First-principles data

trigonal Nb<sub>2</sub>Mn<sub>2</sub>Zn<sub>2</sub>O<sub>9</sub> [#165] by HSE06 → computed VBM–CBM gap 3.2 eV
monoclinic PbZn<sub>16</sub>Mg<sub>7</sub>As<sub>16</sub> [#12] by B3LYP → mean atomic volume 21 A^3/atom
orthorhombic TiGe [#62] by r²SCAN → compression modulus 135 GPa
monoclinic Bi<sub>3</sub>NaSe<sub>5</sub> [#12], v<sub>Bi</sub><sup>×</sup> defect by r²SCAN+rVV10 → M<sub>tot</sub>(with vacancy) − M<sub>tot</sub>(pristine) 1 μB